HSE predicts that BaCdBiH in P4/nmm has a calculated band gap of 0.41 eV.

r²SCAN predicts that Ni6SnSb in No. 164 (2 + 2 superlattice) has a calculated band gap of 0.00 eV.